First-principles data

Formula; Symmetry; Functional; Mean hole mass [mₑ]
orthorhombic CsAuO2; #63; r²SCAN, averaged at 300 K; 2.35